Calculated properties

formula, space group, system, theory, remark, result
cubic magnesium peroxide, -, "substitutional Pd on the Mg site (Pd_Mg), substitution level 1/16", r²SCAN, -, substitution energy 5.85 eV
Ti₃VC₂P₂, "P3m1, No. 156", "(11-20) slab, 4.7 Å thick", HSE, -, theoretical band gap 0.00 eV
Hf2CoNi, P4/mmm, -, r²SCAN, -, lattice constant a 4.458 Å; lattice constant c 3.128 Å
tetragonal perovskite strontium hafnate, -, "substitutional Ag on the Sr site (Ag_Sr), substitution level 1/6", r²SCAN+D3(BJ)-ATM, -, net spin moment of the cell 1 μB; largest spin moment on one atom 0.164 μB
ordered Ca₂CdAs₀.₅P₀.₅Sb, "Cm, No. 8", -, GGA-PBEsol, -, median energy of the optical transitions 2.991 eV; energy of mixing from Ca2CdAsSb and Ca2CdPSb in the Cmc21 structure 1.123 meV/atom
In₂Al₅AsSb₆, "Imm2, No. 44", "neutral As antisite on the In site (As_In) (next to 2 As and 2 Sb), 28-atom supercell, referenced to the pure elements", GGA-PBEsol, -, defect formation energy 1.38 eV
monoclinic CaGe₂O₅, -, "substitutional Au on the Ge site (Au_Ge) (4-fold site), substitution level 1/8", GGA-PBEsol, -, net spin moment of the cell 1 μB; largest spin moment on one atom 0.231 μB
Sn2Ge5Si5, P-4m2, "Sb substituting for Sn, 1 in 4", r²SCAN, -, theoretical widest gap near the Fermi level 0.552 eV; theoretical gap between filled and empty levels 0.000 eV
SrCa4Ag2, P21/m, "(100) surface, 7.7 Å film", r²SCAN, -, work function 3.00 eV
NaSr₃Be₃B₃O₉F₄, "R3m, No. 160", "neutral B-site vacancy (V_B), 46-site supercell", GGA-PBEsol, -, largest spin moment on one atom 0.797 μB
cesium rubidium osmium oxide CsRbOsO₄, "I-4, No. 82", -, GGA-PBEsol, -, volume 26.3 Å³ per atom
D03 Fe3Co, Fm-3m, -, PBEsol+DMFT, -, largest lasting moment of a d shell in the paramagnet 2.011 μB; largest instantaneous moment of a d shell 2.447 μB
NbWSi2C4, P3m1, "(11-20) surface, 4.7 Å film", HISS, -, theoretical band gap 0.00 eV
Ti4GeN2O, Amm2, -, GGA-PBEsol, -, density of states within about 0.4 eV of the Fermi level 0.495 states/eV per atom
ordered Cd₀.₂Hg₀.₈Se₀.₄S₀.₆, "C2, No. 5", -, PET-OMAD-S (machine-learned potential), -, shear modulus (Hill average) 14.20 GPa; Young's modulus (Hill average) 39.21 GPa; highest zone-centre vibration of the computed cell 271.1 cm⁻¹; energy of mixing from CdHg4Se5 and CdHg4S5 in the I-4 structure 4.056 meV/atom; Poisson's ratio (Hill average) 0.381; longitudinal speed of sound in a polycrystal 3.176 km/s
ordered Sr₀.₂₅Ca₁.₇₅Ni, "P1, No. 1", -, vdW-DF-cx, doubtful: it includes the strain energy of another functional's geometry, energy of formation -0.06 eV per atom
ordered GeSe₀.₃₇₅S₀.₁₂₅Te₀.₅, -, two-dimensional structure, HSE, doubtful, ionization potential 4.30 eV
La4GeAs2, I-42d, "Bi substituting for Ge, 1 in 4", HSE, -, density of states within about 0.4 eV of the Fermi level 0.696 states/eV per atom
potassium rubidium rhenium bromide KRbReBr₆, "F-43m, No. 216", -, GGA-PBEsol, not the ground state, volume 31.1 Å³ per atom
WTiSi₂C₄, "P3m1, No. 156", "substitutional Sn on the Si site (Sn_Si) (site 2 of 2), 25% Sn doping", MN15-L, -, density of states within about 0.4 eV of the Fermi level 0.264 states/eV per atom
RbKNaCuF₆, "F-43m, No. 216", -, r²SCAN, -, theoretical band gap 1.92 eV
Zn3Al2Se6, R3, "In substituting for Zn, 16.7% In", r²SCAN, -, net spin moment of the cell 0.969 μB; largest spin moment on one atom 0.229 μB
lithium copper tantalum selenide LiCu₂TaSe₄, "P-42m, No. 111", -, HSE, -, volume 25.8 Å³ per atom
Zr-In-Ga compound Zr₂InGa₂, "P4/mbm, No. 127", "substitutional Si on the Ga site (Si_Ga), 25% Si doping", GGA-PBEsol, -, density of states within about 0.4 eV of the Fermi level 0.583 states/eV per atom